{"compound": "orthorhombic Al2GaAs3", "space_group": "Imm2", "system": "(100) surface plane, thickness t = 12.1 Å", "method": "r²SCAN", "mean nearest-neighbour distance [Å]": 2.437, "film thickness t from the outermost nuclear positions [Å]": 10.49, "shortest nearest-neighbor distance [Å]": 2.419}
{"compound": "tetragonal PdIr2", "space_group": "I4/mmm", "system": "(100) surface plane, thickness t = 6.9 Å", "method": "GGA-PBE", "mean nearest-neighbour distance [Å]": 2.636, "film thickness t from the outermost nuclear positions [Å]": 5.449, "shortest nearest-neighbor distance [Å]": 2.594}
{"compound": "trigonal WTiCN", "space_group": "P3m1", "system": "(11-20) surface plane, thickness t = 5.7 Å", "method": "DFT-LDA", "mean nearest-neighbour distance [Å]": 2.021, "film thickness t from the outermost nuclear positions [Å]": 4.159, "shortest nearest-neighbor distance [Å]": 1.927}
{"compound": "monoclinic ScYN2", "space_group": "C2/m", "system": "(010) surface plane, thickness t = 5.0 Å", "method": "GGA-PBEsol", "mean nearest-neighbour distance [Å]": 2.152, "film thickness t from the outermost nuclear positions [Å]": 3.268, "shortest nearest-neighbor distance [Å]": 2.025}